Computed values

[r2SCAN+rVV10] GaN(10-10), with one NH2 on each top Ga and one H on each top N, after replacing 4.1 NH2 per nm² by Br, 0.99 nm² cell (remark: from a provisional projection): initial mean ICOHP of intact Ga–N backbonds, surface Ga later bonded to 1 added Br = -5.46 eV, mean ICOHP of the intact Ga–N back bonds after modification, for surface Ga bonded to 1 added Br = -5.69 eV